Computed values

TPSS gives Ba2CaTaO6 [C2/m] a computed band gap of 0.00 eV.

GGA-PBEsol gives the Co_Cu defect in Hf2CuGa [Fm-3m] (x_Co = 12.5%) a density of states within about 0.4 eV of the Fermi level of 0.519 states/eV per atom, a spin polarisation near the Fermi level of -1.86 %, a net spin moment of the cell of 2.204 μB and a largest spin moment on one atom of 1.509 μB.